Computed values

Formula, Space group, Case, Functional, Remark, Result
Y2PtAg, Amm2, -, PET-OMAD-S (machine-learned potential), without LO-TO splitting, highest phonon wavenumber at q = 0 (without LO–TO splitting) 182 1/cm
Cd4SSeTe2, R3m, "biaxial ε_∥ = +0.5%, (0001) plane", DFT (LDA), -, V/N 29.7 A^3/atom
ScGaAl2N4, Pm, -, DFT (LDA), -, calculated smallest direct gap 3.094 eV
SrLiBi, P-6m2, -, DFT (PBEsol), -, V/N 29.4 A^3/atom
MoVS3Se, P3m1, -, RPA@PBEsol, doubtful: it includes the strain energy of another functional's geometry, heat of formation -0.95 eV atom⁻¹
CaTi2Cu3, P4/mmm, -, SevenNet-0 (machine-learned potential), -, V/N 16.7 A^3/atom
Ge4SF6, R3, P = 6 GPa, rVV10, doubtful: it relaxed to a cell whose proportions differ from the given one's by over 8%, V/N 14.8 A^3/atom
Ga3PAs2, P63mc, -, hybrid DFT (HSE06), -, calculated bandgap 1.59 eV